Calculated properties

LaNiCuSi2 (I-4m2), (100) surface, 6.1 Å film by HSE06 hybrid DFT => mean density of states in a window of roughly ±0.2 eV centred on E$_F$ 0.472 states/eV per atom
(1 0 0)-oriented ordered ZnS$_{0.8}$Se$_{0.2}$ surface (I$\bar{4}$m2), 7.7 Å film by HSE06 hybrid DFT => theoretical bandgap energy 3.41 eV
hexagonal YGaO$_3$ (P6$_3$cm), zinc dopant on a gallium site (ZnGa), 1 in 6 by r2SCAN+D3(BJ) => theoretical maximum gap around the Fermi energy 3.330 eV, theoretical energy gap between occupied and unoccupied states 0.423 eV
ordered Sn$_{0.5}$Ge$_2$Si$_{0.5}$N$_4$ (I$\bar{4}$), neutral germanium vacancy (VGe), 28-atom cell by PBEsol+SOC => total spin moment per cell 4 Bohr magnetons, maximum spin magnetic moment on a single atom 0.520 Bohr magnetons, maximum magnitude of the site-projected orbital moment 0.002 Bohr magnetons